DFT results

| Compound | Symmetry | Case | Method | Remark | Result | lab value |
|---|---|---|---|---|---|---|
| Ag₂PbSnS₄ | C2/m | uniaxial strain ∥ [100]: -0.8% | PBEsol | - | density of states within about 0.2 eV of the Fermi level 0.216 states/eV per atom; energy relative to the unstrained cell 0.262 meV/atom; uniaxial stress, positive in tension -0.479 GPa | - |
| TaNb₂N₃ | Cm | -2.4% biaxial strain in (001), no Poisson relaxation | r2SCAN | - | density of states within about 0.2 eV of the Fermi level 0.061 states/eV per atom; energy relative to the unstrained cell 35.37 meV/atom; mean in-plane stress, positive in tension -22.64 GPa | - |
| Ti₂CoAl₃ | P4mm | - | WC | - | density of states within about 0.2 eV of the Fermi level 0.827 states/eV per atom | - |
| IrCu₃ | Cmmm | lattice parameters set to CoCu₃ values | PW91 | - | density of states within about 0.2 eV of the Fermi level 0.621 states/eV per atom; mean Fermi velocity 4.141 10⁵ m/s | - |
| La₈Te | P6̄2m | - | PBEsol | - | density of states within about 0.2 eV of the Fermi level 1.493 states/eV per atom | - |
| ScMoAs₂ | P6̄m2 | pressure: 7.5 GPa | PBEsol | - | density of states within about 0.2 eV of the Fermi level 0.700 states/eV per atom | - |
| LiCd | P6̄m2 | - | PBE | - | density of states within about 0.2 eV of the Fermi level 0.416 states/eV per atom; mean Fermi velocity 9.481 10⁵ m/s | - |
| ZrS | P4/nmm | - | r2SCAN | - | density of states within about 0.2 eV of the Fermi level 0.620 states/eV per atom; mean Fermi velocity 5.106 10⁵ m/s | - |
| Ru2Ni | P4/nmm | +2% biaxial strain in the (100) plane, other dimensions held | PBEsol | - | density of states within about 0.2 eV of the Fermi level 1.327 states/eV per atom; energy relative to the unstrained cell 19.91 meV/atom; mean in-plane stress, positive in tension 12.35 GPa | - |
| ZnSiP₂ | R3m | - | rev-vdW-DF2 | - | density of states within about 0.2 eV of the Fermi level 0.127 states/eV per atom | - |
| Zr₂NS | P4/mmm | - | optB86b-vdW | - | density of states within about 0.2 eV of the Fermi level 0.538 states/eV per atom; mean Fermi velocity 7.875 10⁵ m/s | - |
| Re₂AgGa | P4/mmm | pressure: 8 GPa | r2SCAN | - | density of states within about 0.2 eV of the Fermi level 0.799 states/eV per atom; mean Fermi velocity 4.675 10⁵ m/s | - |
| Mn₂Sb | P4/nmm | shear strain of +2.25% between the [001] and [110] directions | revTPSS | not the ground state | density of states within about 0.2 eV of the Fermi level 0.822 states/eV per atom; spin polarisation near the Fermi level -37.50 %; largest spin moment on one atom 3.075 μB | unstrained Mn2Sb (Cu2Sb type, P4/nmm): ordered moment = 2.1 μB (for Mn, Mn1 site, antiparallel to Mn2) |
| TaNbCN | P3m1 | - | r2SCAN | - | density of states within about 0.2 eV of the Fermi level 0.582 states/eV per atom; mean Fermi velocity 3.884 10⁵ m/s | - |
| alpha-AuO₂F₆ | - | uniaxial strain ∥ [100]: -2% | rev-vdW-DF2 | doubtful: the average over energy may be far from the value at the Fermi level itself, and can even change the other way | density of states within about 0.2 eV of the Fermi level 0.969 states/eV per atom | - |
| MoTiCN | P4/mmm | - | LDA | - | density of states within about 0.2 eV of the Fermi level 0.496 states/eV per atom; mean Fermi velocity 6.255 10⁵ m/s | - |
| VTaCN | P3m1 | - | RPBE | - | density of states within about 0.2 eV of the Fermi level 0.662 states/eV per atom; mean Fermi velocity 2.876 10⁵ m/s | - |
| YNi₂Si₂ | I4/mmm | - | PBE | - | density of states within about 0.2 eV of the Fermi level 0.606 states/eV per atom | - |
| MgMo₄Al | C2/m | ε_biax = -2.4% in the (001) plane | PBE+SOC | - | density of states within about 0.2 eV of the Fermi level 0.792 states/eV per atom | - |
| BeHg₂Zn | P2₁ | under uniaxial strain of -1.5% in the [001] direction, other dimensions fixed | PBEsol | - | density of states within about 0.2 eV of the Fermi level 0.281 states/eV per atom; energy relative to the unstrained cell 0.782 meV/atom; uniaxial stress, positive in tension -0.744 GPa | - |
| CoPt₂NiSi₂ | R3m | pressure: 20 GPa | r2SCAN | - | density of states within about 0.2 eV of the Fermi level 0.281 states/eV per atom | - |
| Fe₄Co₃Ni | I4/mmm | +2.4% biaxial strain in (100), no Poisson relaxation | rVV10 | - | density of states within about 0.2 eV of the Fermi level 1.106 states/eV per atom; spin polarisation near the Fermi level -72.09 %; largest spin moment on one atom 2.787 μB | - |
| L12 ScGa3 | Pm-3m | - | PBEsol | doubtful | density of states within about 0.2 eV of the Fermi level 0.453 states/eV per atom; mean Fermi velocity 5.981 10⁵ m/s | - |
| RbCuVN₂ | P4̄m2 | - | r2SCAN | - | density of states within about 0.2 eV of the Fermi level 0.260 states/eV per atom; spin polarisation near the Fermi level 97.67 %; largest spin moment on one atom 1.105 μB | - |
| Ba₂RuTaO₆ | P4/mmm | - | PBEsol | - | density of states within about 0.2 eV of the Fermi level 0.306 states/eV per atom; spin polarisation near the Fermi level -27.22 %; largest spin moment on one atom 0.712 μB | - |
| FeB-type TiSi | Pnma | - | TPSS | - | density of states within about 0.2 eV of the Fermi level 0.297 states/eV per atom | - |
| FeCoPtNi | Pmm2 | uniaxial strain ∥ [010]: -1.6% | r2SCAN | - | density of states within about 0.2 eV of the Fermi level 0.832 states/eV per atom; mean Fermi velocity 3.154 10⁵ m/s; spin polarisation near the Fermi level -66.24 %; largest spin moment on one atom 3.021 μB | - |
| BaGe | Cmcm | - | PBEsol | - | density of states within about 0.2 eV of the Fermi level 0.354 states/eV per atom | - |
| SnSeTe | P3m1 | lattice parameters set to PtSeTe values | PBE | - | density of states within about 0.2 eV of the Fermi level 0.373 states/eV per atom; mean Fermi velocity 9.719 10⁵ m/s | - |
| CuIn₃ | Pm3̄m | - | r2SCAN | - | density of states within about 0.2 eV of the Fermi level 0.442 states/eV per atom; mean Fermi velocity 12.57 10⁵ m/s | - |
| Al4NbRu5 | P4/m | - | LDA | - | density of states within about 0.2 eV of the Fermi level 0.569 states/eV per atom | - |
| CdZnO2 | P4mm | on the lattice of SnZnO2 | rVV10 | - | density of states within about 0.2 eV of the Fermi level 0.208 states/eV per atom; mean Fermi velocity 4.172 10⁵ m/s | - |